Relaxed structures from a DFT study of the reaction Ga(CH3)3(g) → Ga(CH3)2* + CH3* (dissociative adsorption; Ga(CH3)2 goes to the N atom and CH3 to the Ga atom) at two bonded surface atoms (bare Ga and bare N) on clean GaN(10-10), with one Mg atom in the nearest like top site that isn't bonded to the site

They can include metastable forms and reference structures, such as a clean host or a free molecule. Learned potentials proposed many of the starting structures, and made any amorphous part.

A slab (C3Ga48H25MgN48, net moment 1 μB), relaxed in r2SCAN+rVV10 with the first 48 atoms held:
125
Lattice="12.7076 0 0 0 10.3482 0 0 0 25" pbc="T T F"
H 0 4.658 6
H 3.177 4.658 6
H 6.354 4.658 6
H 9.531 4.658 6
H 0 9.832 6
H 3.177 9.832 6
H 6.354 9.832 6
H 9.531 9.832 6
H 0 2.281 6.529
H 3.177 2.281 6.529
H 6.354 2.281 6.529
H 9.531 2.281 6.529
H 0 7.455 6.529
H 3.177 7.455 6.529
H 6.354 7.455 6.529
H 9.531 7.455 6.529
Ga 0 0 7.483
Ga 3.177 0 7.483
Ga 6.354 0 7.483
Ga 9.531 0 7.483
N 0 1.949 7.483
N 3.177 1.949 7.483
N 6.354 1.949 7.483
N 9.531 1.949 7.483
Ga 0 5.174 7.483
Ga 3.177 5.174 7.483
Ga 6.354 5.174 7.483
Ga 9.531 5.174 7.483
N 0 7.123 7.483
N 3.177 7.123 7.483
N 6.354 7.123 7.483
N 9.531 7.123 7.483
Ga 1.589 2.587 8.4
Ga 4.765 2.587 8.4
Ga 7.942 2.587 8.4
Ga 11.119 2.587 8.4
N 1.589 4.536 8.4
N 4.765 4.536 8.4
N 7.942 4.536 8.4
N 11.119 4.536 8.4
Ga 1.589 7.761 8.4
Ga 4.765 7.761 8.4
Ga 7.942 7.761 8.4
Ga 11.119 7.761 8.4
N 1.589 9.71 8.4
N 4.765 9.71 8.4
N 7.942 9.71 8.4
N 11.119 9.71 8.4
N 1.589 1.927 10.223
N 4.761 1.931 10.215
N 7.941 1.925 10.219
N 11.123 1.93 10.215
Ga 1.585 5.133 10.236
Ga 4.768 5.138 10.234
Ga 7.944 5.134 10.245
Ga 11.116 5.13 10.247
N 1.591 7.094 10.22
N 4.766 7.098 10.218
N 7.942 7.098 10.22
N 11.121 7.094 10.228
Ga 1.587 10.313 10.243
Ga 4.767 10.317 10.24
Ga 7.944 10.308 10.247
Ga 11.118 10.314 10.244
Ga 6.349 2.574 11.104
Ga 9.534 2.58 11.105
Ga 0.006 7.758 11.113
Ga 3.179 7.77 11.104
Ga 6.354 7.774 11.104
Ga 9.529 7.763 11.115
N 3.179 9.698 11.15
Ga 0.011 2.568 11.153
Ga 3.167 2.562 11.151
N 0.009 4.521 11.171
N 3.176 4.515 11.156
N 6.345 4.515 11.164
N 9.529 4.521 11.169
N -0.001 9.686 11.151
N 6.353 9.709 11.164
N 9.532 9.698 11.165
N 3.25 1.902 12.986
N 6.361 1.919 13.006
N 9.511 1.904 12.994
N 12.643 1.889 12.976
Ga 3.172 5.163 12.999
Ga 6.379 5.158 13.044
N 0.019 7.093 13.023
N 3.174 7.102 12.986
N 6.358 7.088 12.967
N 9.523 7.08 13.007
Ga 9.527 5.138 13.094
Ga 12.672 5.142 13.058
Ga 3.217 10.32 13.058
Ga 6.351 10.308 13.097
Ga 9.527 10.305 13.094
Ga 12.676 10.317 13.056
Ga 4.775 2.718 13.644
Ga 7.946 2.728 13.634
Ga 11.108 2.721 13.613
Ga 11.116 7.894 13.647
Ga 1.603 7.948 13.682
Ga 4.778 7.883 13.67
Ga 7.932 7.897 13.667
N 1.591 4.438 13.77
N 7.932 4.519 13.89
N 11.113 4.518 13.903
N 4.757 4.566 13.898
N 4.771 9.677 13.905
N 7.939 9.693 13.898
N 11.113 9.68 13.901
N 1.593 9.762 13.884
Mg 1.586 2.419 13.956
H 2.042 5.743 15.511
H 7.064 6.125 15.718
Ga 4.622 5.205 15.858
H 2.948 7.25 15.88
H 5.962 7.53 15.9
C 2.863 6.176 16.099
C 6.14 6.484 16.184
H 3.886 2.769 16.355
H 5.655 2.899 16.411
C 4.721 3.4 16.698
H 2.56 6.11 17.149
H 6.309 6.517 17.265
H 4.682 3.38 17.789

A slab (C3Ga48H25MgN48, net moment 1 μB), relaxed in r2SCAN+rVV10 with the first 48 atoms held:
125
Lattice="12.7076 0 0 0 10.3482 0 0 0 25" pbc="T T F"
H 0 4.658 6
H 3.177 4.658 6
H 6.354 4.658 6
H 9.531 4.658 6
H 0 9.832 6
H 3.177 9.832 6
H 6.354 9.832 6
H 9.531 9.832 6
H 0 2.281 6.529
H 3.177 2.281 6.529
H 6.354 2.281 6.529
H 9.531 2.281 6.529
H 0 7.455 6.529
H 3.177 7.455 6.529
H 6.354 7.455 6.529
H 9.531 7.455 6.529
Ga 0 0 7.483
Ga 3.177 0 7.483
Ga 6.354 0 7.483
Ga 9.531 0 7.483
N 0 1.949 7.483
N 3.177 1.949 7.483
N 6.354 1.949 7.483
N 9.531 1.949 7.483
Ga 0 5.174 7.483
Ga 3.177 5.174 7.483
Ga 6.354 5.174 7.483
Ga 9.531 5.174 7.483
N 0 7.123 7.483
N 3.177 7.123 7.483
N 6.354 7.123 7.483
N 9.531 7.123 7.483
Ga 1.589 2.587 8.4
Ga 4.765 2.587 8.4
Ga 7.942 2.587 8.4
Ga 11.119 2.587 8.4
N 1.589 4.536 8.4
N 4.765 4.536 8.4
N 7.942 4.536 8.4
N 11.119 4.536 8.4
Ga 1.589 7.761 8.4
Ga 4.765 7.761 8.4
Ga 7.942 7.761 8.4
Ga 11.119 7.761 8.4
N 1.589 9.71 8.4
N 4.765 9.71 8.4
N 7.942 9.71 8.4
N 11.119 9.71 8.4
N 1.583 1.926 10.217
N 4.765 1.931 10.213
N 7.949 1.924 10.215
N 11.13 1.935 10.223
Ga 1.584 5.133 10.237
Ga 4.77 5.132 10.236
Ga 7.941 5.134 10.249
Ga 11.114 5.128 10.244
N 1.589 7.095 10.221
N 4.767 7.093 10.22
N 7.936 7.098 10.226
N 11.117 7.094 10.221
Ga 1.586 10.314 10.242
Ga 4.767 10.316 10.241
Ga 7.945 10.307 10.246
Ga 11.12 10.321 10.244
Ga 3.156 2.56 11.14
Ga 6.361 2.576 11.093
Ga 9.538 2.581 11.111
Ga 3.181 7.765 11.102
Ga 6.346 7.765 11.116
Ga 9.529 7.767 11.106
Ga 12.705 7.77 11.1
N 3.178 9.689 11.144
Ga 0.021 2.567 11.175
N 0.006 4.52 11.162
N 3.178 4.516 11.155
N 6.343 4.519 11.178
N 9.528 4.521 11.167
N 6.353 9.697 11.162
N 9.533 9.702 11.166
N 12.706 9.697 11.157
N 3.215 1.891 12.956
N 6.395 1.903 12.981
N 9.519 1.915 13.005
N 12.683 1.91 13.014
Ga 3.19 5.153 13.005
Ga 12.659 5.156 13.039
N 3.181 7.096 12.998
N 6.337 7.08 13.013
N 9.528 7.083 12.993
N 12.706 7.102 13
Ga 3.202 10.322 13.049
Ga 6.366 5.142 13.079
Ga 9.526 5.14 13.088
Ga 6.359 10.301 13.086
Ga 9.53 10.317 13.096
Ga 12.684 10.34 13.072
Ga 4.777 2.649 13.559
Ga 11.126 2.726 13.623
Ga 1.588 7.946 13.621
Ga 7.939 7.897 13.638
Ga 11.111 7.913 13.637
Ga 7.951 2.739 13.654
N 1.579 4.483 13.723
Ga 4.758 7.907 13.7
N 4.751 4.477 13.899
N 7.938 4.534 13.902
N 11.112 4.527 13.9
N 1.593 9.74 13.88
N 4.77 9.705 13.9
N 7.943 9.685 13.895
N 11.115 9.696 13.905
Mg 1.63 2.481 14.06
H 3.026 2.182 15.804
Ga 4.511 4.418 15.946
H 3.25 6.694 15.89
H 5.024 6.929 15.871
H 1.95 3.655 15.978
H 6.248 2.497 16.214
C 2.902 3.183 16.257
C 4.197 6.348 16.319
H 7.035 4.065 16.451
C 6.124 3.499 16.649
H 2.828 2.967 17.326
H 4.192 6.63 17.373
H 6.033 3.345 17.728
